r²SCAN+rVV10 gives BaMgSn2S6 (P1) a net magnetization of 0.0 μB/atom.
r2SCAN predicts that Cu2CoO4 (P-1) has a net magnetization of 0.0 μB/atom.
PBE gives Sc2Zr3AgSb3 (P6_3/mcm) a net magnetization of 0.0 μB/atom.
r2SCAN predicts that KBaPaO4 (P4/mmm) has a net magnetization of 0.0 μB/atom.
r²SCAN+rVV10 predicts that Mg2CrI6 (C2/m) has a net magnetization of 0.0 μB/atom.
r2SCAN predicts that Na2AgCd2O2F3 (I4mm) has a net magnetization of 0.0 μB/atom.
PBE gives BaB2O3F2 (R32) a net magnetization of 0.0 μB/atom.
PBE gives vacancy-ordered double perovskite cesium hexabromotungstate(IV) a net magnetization of 0.2 μB/atom.
HSE06+D3 predicts that KAuTe (P6_3/mmc) has a net magnetization of 0.0 μB/atom.
r2SCAN gives BaVF4 (Cmc21) a net magnetization of 0.0 μB/atom.
r²SCAN+U predicts that VO2 (I4/m) has a net magnetization of 0.0 μB/atom.
r²SCAN+rVV10 gives LaNi4Sn2 (I4/mcm) a net magnetization of 0.0 μB/atom.
r2SCAN predicts that SrAs2S4 (P1) has a net magnetization of 0.0 μB/atom.
r²SCAN+rVV10 gives carbonyl sulfide (COS) (R3m) a net magnetization of 0.0 μB/atom.
r2SCAN gives PtGaAl (R-3m) a net magnetization of 0.0 μB/atom.
r2SCAN predicts that CaMn2F6 (C2/c) has a net magnetization of 0.0 μB/atom.
r2SCAN predicts that TaMoC (P21/c) has a net magnetization of 0.0 μB/atom.
PBE predicts that LuY2P3 (P-3m1) has a net magnetization of 0.0 μB/atom.
PBE predicts that Li3(SO4)Br (P6_3mc) has a net magnetization of 0.0 μB/atom.
r²SCAN+D4 predicts that ScH2(BH4) (Pban) has a net magnetization of 0.0 μB/atom.
r²SCAN+rVV10 gives RuBrCl7 (C2) a net magnetization of 0.0 μB/atom.
r2SCAN gives Ti2FeB2 (Cmmm) a net magnetization of 0.0 μB/atom.
HSEsol predicts that Cs2CdI4 (I-42m) has a net magnetization of 0.0 μB/atom.
r2SCAN predicts that ZrNbSn (P6_3/mmc) has a net magnetization of 0.0 μB/atom.